- Na3Mg2PBr4 (R-3m): HSE06 calculated bandgap energy 3.36 eV